compound; space group; theory; logarithmic derivative of the magnetic moment with respect to volume; bulk modulus [GPa]
Sc4CSb2; I4/mmm; r2SCAN; -0.16; 83.3